DFT results

r²SCAN gives NaYTe2 (R-3m) a conduction-band density of states effective mass of 1.366 m0, an electron effective mass in the lightest direction of 0.44 m0, an electron effective mass in the heaviest direction of 0.69 m0, a CB to CB+1 separation ΔE at the CBM k-point of 2.14 eV, a hole DOS mass of 1.148 m0 and a hole effective mass in the lightest direction of 0.39 m0.